[r2SCAN+SOC] Al₂SnO₄ in Ama2, CB electrons: Seebeck coefficient at 600 K (doping 1e+18 per cm³) = -677 μV/K, Seebeck coefficient at 600 K (doping 1e+19 per cm³) = -479 μV/K, Seebeck coefficient at 600 K (doping 1e+20 per cm³) = -284 μV/K, Seebeck coefficient at 600 K (doping 1e+21 per cm³) = -106 μV/K